amorphous Si3N4 surface with 4.3 NH2 nm⁻² and 4.3 NH nm⁻², reaction N-H* + MoCl5 → N-MoCl4* + HCl at a full inhibitor layer of octylphosphonic acid (bound by OctPO3H2 + NH2* → PC8H18O3* + NH3; 4.3 per nm²), less one molecule per cell,, supercell area of 1.16 nm² / HSE06-D3(BJ)//r2SCAN+rVV10 (remark: not checked against measurements; a higher saddle may lie on the way; from a constrained structure, not a true saddle; its edge-sharing tetrahedra may be unusually reactive; one patch of a glass that a learned potential made; the reference layer relaxed to a lower form; the slab has a lower form) / transition-state energy (relative to the separated reactants) 2.80 eV / activation barrier (from the adsorbed state) 3.46 eV / shift of the transition-state energy by the inhibitor (inhibited less uninhibited surface, each at its best site) 4.06 eV
the aqueous cleavage of the Si-O bond of Si(OSiH3)(OH)2-OSiH3 (a cluster model of SiO2) by HF2⁻ with NH4⁺, 3 further explicit waters, etchant at 1 mol/L, its parts already together, associative path / LC-ωPBE-D3(BJ)/SMD//B3LYP-D4 (remark: this method missed its lab check) / Gibbs energy barrier at 25 °C (largest rise from the reactants or any minimum reached first) 60.1 kJ/mol / log10 of the Eyring rate per bond in s⁻¹ (25 °C, 1 mol/L of preassociated etchant) 2.3